DFT results

At the harmonic transition-state theory on rev-vdW-DF2 level, the reaction CHCO* → CHC* + O* on Ru(0001) precovered with 11.8 O per nm² (1.02 nm² cell) (remark: this method missed its lab check on clean surfaces' barriers) shows a log10 of the backward rate constant in s⁻¹ (300 °C, per site at unit coverages) of -2.2.
At the harmonic transition-state theory on RPBE//rev-vdW-DF2 level, the bond scission of adsorbed SiBrN(CH3)2 that gives N(CH3)2* and SiBr* on Si-terminated MoSi2(112) with the tetragonal crystal structure (remark: the surface itself rearranges) shows a log10 of the backward rate constant in s⁻¹ (300 °C, per site at unit coverages) of 8.7.
According to harmonic transition-state theory on optB88-vdW//rev-vdW-DF2, the reaction Mo(NH2)Br* → Mo(NH2)* + Br* on Mo/N-terminated β-Mo2N(001) (remark: the same calculation in rev-vdW-DF2 missed its lab check on barriers) has a log10 of the backward rate constant in s⁻¹ (300 °C, per site at unit coverages) of 11.5.
At the harmonic transition-state theory on rev-vdW-DF2 level, the reaction Al(CH3CH(CH2)CH3)(EtCp)* → Al(CH3CH(CH2)CH3)* + (EtCp)* on Al/Co-terminated CoAl(110) (remark: this method missed its lab check on barriers) shows a log10 of the backward rate constant in s⁻¹ (300 °C, per site at unit coverages) of 8.4.
At the harmonic transition-state theory on r2SCAN+rVV10//rev-vdW-DF2 level, the reaction SiO* → O* + Si* on Al-terminated Al3Ti(110) (remark: the same calculation in rev-vdW-DF2 missed its lab check on barriers; no saddle, as the path falls straight to the products) shows a log10 of the backward rate constant in s⁻¹ (300 °C, per site at unit coverages) of 4.2 and a log10 of the reaction probability per collision from the gas (300 °C) of 0.0.
According to harmonic transition-state theory on RPBE//rev-vdW-DF2, the reaction RhF6* + Zn* → RhF5* + ZnF* on the Rh(111) surface (remark: the path may rise further; only an estimate, as no saddle converged) has a log10 of the backward rate constant in s⁻¹ (300 °C, per site at unit coverages) of -1.6.
According to harmonic transition-state theory on optB88-vdW//rev-vdW-DF2, the reaction ScI3* → ScI2* + I* on Sc/Si-terminated ScSi(010) (axes c < a < b) (remark: the same calculation in rev-vdW-DF2 missed its lab check on barriers; the program warned about an electronic state) has a log10 of the backward rate constant in s⁻¹ (300 °C, per site at unit coverages) of 9.5.
According to harmonic transition-state theory on optB88-vdW//rev-vdW-DF2, the reaction WOI2* → WOI* + I* on Si-terminated tetragonal WSi2(112) (remark: the same calculation in rev-vdW-DF2 missed its lab check on barriers; no saddle, as the path falls straight to the products) has a log10 of the backward rate constant in s⁻¹ (300 °C, per site at unit coverages) of 7.6.
According to harmonic transition-state theory on rev-vdW-DF2, the reaction acac* → CH3CCHC(CH3)O* + O* on Al-terminated θ-CuAl2(001) (acac: acetylacetonate) (remark: this method missed its lab check on barriers) has a log10 of the backward rate constant in s⁻¹ (300 °C, per site at unit coverages) of 0.6.
According to harmonic transition-state theory on RPBE//rev-vdW-DF2, the reaction TaCl5* + AlCl3* → AlCl4* + TaCl4* on the Al-terminated Al3Ta(110) surface (remark: the program warned about an electronic state; close to its periodic image, so may depend on the cell's size; the barrier may be too low, as DFT didn't follow the whole path) has a log10 of the backward rate constant in s⁻¹ (300 °C, per site at unit coverages) of -1.4.
At the harmonic transition-state theory on rev-vdW-DF2 level, the elementary step SiHCl3* → SiCl3* + H* at the Co/Si-terminated (110) surface of CoSi2 (remark: this method missed its lab check on barriers; it probably has a faster way to split; no saddle was found on the path) shows a log10 of the backward rate constant in s⁻¹ (300 °C, per site at unit coverages) of 5.5 and a log10 of the reaction probability per collision from the gas (300 °C) of -0.2.
According to harmonic transition-state theory on optB88-vdW//rev-vdW-DF2, dissociation of adsorbed SiO into O* and Si* on Mo(110) at a Si precoverage of 16.9 nm⁻² (1.12 nm² surface supercell) (remark: the same calculation in rev-vdW-DF2 missed its lab check on clean surfaces' barriers; the surface itself rearranges; the layer rearranges into a higher form than its reference, and a lower one may exist; the barrier may be too high, as the path starts above the reactants' lowest state) has a log10 of the backward rate constant in s⁻¹ (300 °C, per site at unit coverages) of 6.1.
According to harmonic transition-state theory on optB88-vdW//rev-vdW-DF2, SiH3SiH2SiH2(a) → SiH2SiH2(a) + SiH3(a) at the Si-terminated TaSi2(10-12) surface (remark: the same calculation in rev-vdW-DF2 missed its lab check on barriers; an adsorbate has partly split) has a log10 of the backward rate constant in s⁻¹ (300 °C, per site at unit coverages) of 2.5.
According to harmonic transition-state theory on RPBE//rev-vdW-DF2, the surface reaction Ti(N(CH3)2)2Cl2(ads) + AlH2(ads) → Ti(N(CH3)2)2Cl(ads) + AlH2Cl(ads) on aluminum-terminated γ-TiAl(110) (remark: a bond is so stretched that an adsorbate may be little more than its pieces) has a log10 of the backward rate constant in s⁻¹ (300 °C, per site at unit coverages) of 2.9.
At the harmonic transition-state theory on r2SCAN+rVV10//rev-vdW-DF2 level, the reaction TiI4* + SiI3* → TiI3* + SiI4* on Si-terminated C49-TiSi2(021) (axes a < c < b) (remark: the same calculation in rev-vdW-DF2 missed its lab check on barriers; close to its periodic image, so may depend on the cell's size; further bonds break past the saddle) shows a log10 of the backward rate constant in s⁻¹ (300 °C, per site at unit coverages) of 13.1.
According to harmonic transition-state theory on RPBE//rev-vdW-DF2, the reaction Ni(Me-amd)2* → Ni(Me-amd)* + Me-amd* on Al/Ni-terminated NiAl(110) precovered with 4.9 CN per nm² (1.64 nm² cell, Me-amd: N,N'-dimethylacetamidinate) (remark: the saddle has no imaginary mode on a rigid slab; the barrier may be too low, as DFT didn't follow the whole path; may be too fast, as any rise to the separated fragments isn't counted) has a log10 of the backward rate constant in s⁻¹ (300 °C, per site at unit coverages) of -1.2.